Simulation summary

m-hafnium oxide, interstitial O next to W on the Hf site (O_i–W_Hf), most stable geometry for each charge state | HSE (remark: not checked against measurements) | lowest principal value of the elastic dipole (positive if it expands the crystal) (charge 0) -12.4 eV | middle principal value of the elastic dipole (positive if it expands the crystal) (charge 0) -5.7 eV | highest principal value of the elastic dipole (positive if it expands the crystal) (charge 0) 2.7 eV
the reaction AlH(N(CH3)3)* → AlH* + N(CH3)3* on Al-terminated Al3Ta(110) | rev-vdW-DF2 (remark: this method puts whole depositions too far uphill) | reaction energy (each species adsorbed separately) 0.12 eV
clean Mo(110), C atom (bonded to H, 2 C and Ru, and to Mo of the surface; C-C 1.52 to 1.53 Å, C-Ru 2.12 Å, C-surface Mo 2.29 Å; one of 2 alike) of intact adsorbed (benzene)(1,3-cyclohexadiene)ruthenium, adsorption density 0.89 nm⁻² | r²SCAN ΔSCF on r²SCAN+rVV10 geometries (remark: its lab check passed, but had no case like this; partly dissociated, with a bond stretched by over 18%) | core-level C 1s binding energy (from the Fermi level, calibrated to one measured line) 284.21 eV
tetragonal P4mm PbTiO3(001) slab between two Ir-terminated IrAl(001) contacts held at the same potential, 16 cation planes thick, ending in TiO2 below and PbO above, CsCl-type IrAl strained to fit the film, abrupt single-domain model, at the bottom electrode | r²SCAN+rVV10 (remark: this method missed its lab check; the electrode is strained by up to 8.3%; carriers spilled into the film in r2SCAN+rVV10, so barriers and fields reflect a pinned band edge, not the interface; includes any change in the interface's bonding) | change in the electron barrier on polarization switching (pointing away from the electrode minus toward it) 1.02 eV | change in the electron barrier on polarization switching (pointing away from the electrode minus toward it, scaled to a thick film) 1.10 eV | effective screening length 0.053 Å
HF + Ge(GeH3)4 → GeF(GeH3)3 + GeH4 (in water), in pure water, 1 M undissociated molecules, continuum solvation only | LC-ωPBE-D3(BJ)/SMD//B3LYP-D4 (remark: checked against only a few measurements; the continuum hydrates HF too weakly) | Gibbs energy of reaction at 25 °C -2.8 kJ/mol
gaseous GaMe2(NSi2H6), name: (disilylamido)dimethylgallium | ωB97M-V without VV10//ωB97X-D3(BJ) (remark: not checked against measurements) | mean static electronic polarizability 16.8 Å³
hydroxylated α-Al2O3(0001), with 15.3 bridging OH per nm², ordered monolayer of the silanetriol C10H7F17O3Si (O-H* + R-Si(OH)3 → O-Si(OH)2R* + H2O, R = 1H,1H,2H,2H-perfluorodecyl), 2.56 molecules per nm², 1 per cell | rev-vdW-DF2 (remark: not checked against measurements; the silanes aren't cross-linked) | reaction energy per molecule (from the uncoated surface and the gas, negative if favourable) -1.00 eV | reaction energy per area (from the uncoated surface and the gas, negative if favourable) -2.6 eV/nm²
TiSi2 (Fddd), Ti-Si divacancy, with a the shortest axis and c the longest | GGA-PBEsol (remark: not checked against measurements) | binding energy (positive if they attract) (Si vacancy and Ti vacancy) 0.54 eV
rocksalt hafnium nitride, orientation-averaged, single crystal, diffuse surface scattering (p = 0) | r²SCAN + a Boltzmann size-effect model (remark: not checked against measurements; its bulk resistivity comes from a calculation that missed its lab check) | thin-film resistivity at 295 K (5 nm thick) 21.7 μΩ cm | thin-film resistivity at 295 K (10 nm thick) 18.3 μΩ cm | thin-film resistivity at 295 K (20 nm thick) 16.7 μΩ cm | thin-film resistivity at 295 K (50 nm thick) 15.9 μΩ cm
free-standing fluorite (Fm-3m) CeO2(100) slab with 8 cation layers, bare surfaces | r²SCAN+rVV10 (remark: not checked against measurements) | mean cation Bader charge in cation layer 1 (counted from the surface, mean of both faces) 2.32 e | mean cation Bader charge in cation layer 2 (counted from the surface, mean of both faces) 2.38 e | mean cation Bader charge in cation layer 3 (counted from the surface, mean of both faces) 2.38 e | mean cation Bader charge in cation layer 4 (counted from the surface, mean of both faces) 2.38 e
SiFI adsorbed on the Ni/Si-terminated NiSi(111) surface | optB88-vdW//rev-vdW-DF2 (remark: the same calculation in rev-vdW-DF2 missed its lab check; the surface itself rearranges; an adsorbate has partly split) | formation energy (against HF(g), SiH4(g), HI(g) and H2(g)) -2.98 eV
Ga-Zn-O in the amorphous phase (Ga:Zn at. ratio 5:1), Ga atom (neighbours O at 1.80, 1.88 and 1.88 Å; nearest metal Ga at 2.67 Å; 1.84 Å from the defect) with the most spin in its sphere at an O vacancy holding one H (charge 0; as H on metal; the missing O was bonded to 3 Ga; nearest metals Ga at 1.5 Å, Ga at 1.8 Å, Ga at 2.1 Å, Ga at 3.2 Å and Ga at 3.7 Å) | HSE06 on r²SCAN geometries (remark: not checked against measurements; a learned potential made the glass; this method's Ga and In couplings were 30 to 70% too small in two measured radicals; the isotropic part lacks core polarization; this form is never the stable one in HSE06) | isotropic ⁶⁹Ga hyperfine coupling 1627 MHz | principal ⁶⁹Ga hyperfine value (smallest in size) 1554 MHz | principal ⁶⁹Ga hyperfine value (middle in size) 1555 MHz | principal ⁶⁹Ga hyperfine value (largest in size) 1773 MHz